Simulation summary

Na4CoO4 (P-1, #2), neutral point defect V_{Na} (site 3 of 4), 36 atoms per supercell | LDA (remark: not the ground state) | total spin moment m_s of the cell: 19 Bohr magnetons | highest spin magnetic moment among all atomic sites: 2.953 Bohr magnetons
CaAu6Zn6 (P6/mmm, #191), neutral point defect V_{Zn}, 39-atom supercell, elemental reference states | PET-OMat-S (machine-learned potential) | energy of formation: 0.8 eV